Computed values

With r²SCAN, we obtain for Ca5Rh12Ga7 [R-3m, rhombohedral] an ε2 at 0.5 eV excluding the intraband (Drude) term of 74, an ε2 at 0.75 eV excluding the intraband (Drude) term of 58, an ε2 at 1 eV excluding the intraband (Drude) term of 49, an ε2 at 1.25 eV excluding the intraband (Drude) term of 35, an ε2 at 1.5 eV excluding the intraband (Drude) term of 28 and an ε2 at 2 eV excluding the intraband (Drude) term of 17.
With r²SCAN, we obtain for SrIn2Al2 [I4/mmm, tetragonal] an ε2 at 3 eV excluding the intraband (Drude) term of 17 and an ε2 at 5 eV excluding the intraband (Drude) term of 3.7.
With r²SCAN, we obtain for Hf3TaB4 [Pm, monoclinic] an ε2 at 0.5 eV excluding the intraband (Drude) term of 30, an ε2 at 0.75 eV excluding the intraband (Drude) term of 14, an ε2 at 1 eV excluding the intraband (Drude) term of 11, an ε2 at 1.25 eV excluding the intraband (Drude) term of 9.9, an ε2 at 1.5 eV excluding the intraband (Drude) term of 11 and an ε2 at 2 eV excluding the intraband (Drude) term of 15.
With r²SCAN+U, we obtain for Cu3ZnCo4O12 [Im-3] an ε2 at 3 eV excluding the intraband (Drude) term of 9.4 and an ε2 at 5 eV excluding the intraband (Drude) term of 6.7.